Calculated properties

ZnCoO2 (Pna21) | r2SCAN+U | bulk modulus 148 GPa
As4 Be3 Mn2 N4 Ni8 Si3 Th4 (I4/mmm, #139) | DFT (r2SCAN) | bulk modulus 114 GPa
YZnON (P3m1) | DFT (r2SCAN) | bulk modulus 151 GPa
Cr1 Cu3 S2 Te2 (Cmm2, #35) | DFT (r2SCAN) | bulk modulus 38 GPa
Hg8 Pd5 Te2 (P-4m2, #115) | r2SCAN+rVV10 | bulk modulus 88 GPa
Fe1 In1 O4 Y1 (Cm, #8) | r2SCAN+U | bulk modulus 147 GPa
Cr1 Sn1 (R3, #146) | DFT (r2SCAN) | bulk modulus 64 GPa
Dy2 Mo3 Si4 (P2_1/c, #14) | DFT (r2SCAN) | bulk modulus 166 GPa
LuCuCo2O4 (P-3m1) | r2SCAN+U | bulk modulus 137 GPa
Fe5 O8 (P-1, #2) | r2SCAN+U | bulk modulus 179 GPa
Ag1 In1 Mg2 Te4 (I-4, #82) | r2SCAN+rVV10 | bulk modulus 41 GPa
Ag1 Ni1 Pd2 (P4/mmm, #123) | DFT (r2SCAN) | bulk modulus 152 GPa
In1 K1 Se2 (R-3m, #166) | DFT (r2SCAN) | bulk modulus 41 GPa
Hf1 Mg1 Pt2 Sb2 (R3m, #160) | r2SCAN+rVV10 | bulk modulus 126 GPa
chalcopyrite BeSiAs2 (I-42d, #122) | r2SCAN+rVV10 | bulk modulus 86 GPa
Zn3Si7P6 (I-43m) | LAK | bulk modulus 93 GPa
C8 Co2 Cu1 Ti8 (Cmme, #67) | DFT (r2SCAN) | bulk modulus 229 GPa
tellurite (tellurium dioxide) | DFT (r2SCAN) | bulk modulus 28 GPa [lab value: bulk modulus 51.3 GPa (orthorhombic)]
MnFe3O2(PO4)2 (C2) | r2SCAN+U | bulk modulus 151 GPa
Fe2 Mn1 P3 (Pnma, #62) | DFT (r2SCAN) | bulk modulus 153 GPa
In4BiAs3 (I-42m) | r2SCAN+rVV10 | bulk modulus 53 GPa
Ga1 Na1 Sn1 (F-43m, #216) | r2SCAN+rVV10 | bulk modulus 42 GPa
Al6 Cu1 Os3 (P4/mmm, #123) | DFT (r2SCAN) | bulk modulus 198 GPa
Al1 Cr2 Sn1 Ti4 (I-42d, #122) | DFT (r2SCAN) | bulk modulus 107 GPa